Calculated properties

Formula & Symmetry & Theory & Result \\
\hline
Li2 S2 Zn1 & P4₂/nmc & HISS & calculated band gap by HISS 4.23 eV; calculated excess of the least direct gap over the band gap by HISS 0.00 eV \\
Sn2Nb3O9 & I23 & r²SCAN & volume 14 Å³/atom \\
Mo2 Nb2 Tc2 Ti1 & I4/mmm & r²SCAN & net moment 0.0 μB/atom \\
Al1 Cd1 Sb1 Te1 & Pmn2₁ & r²SCAN+rVV10 & energy of formation -0.4 eV/atom \\
Al2AsS & P-3m1 & HSE06 & energy of formation -0.7 eV/atom \\
Hf1 N3 Ti2 & Pnma & r²SCAN & bulk modulus 281 GPa \\
Cu1 In1 Li1 Ni1 & Pmmm & r²SCAN & energy of formation -0.1 eV/atom \\
K3 Mo4 Sb3 Se3 Tc2 & Amm2 & r²SCAN+rVV10 & shear modulus 19 GPa; Young's modulus 46 GPa \\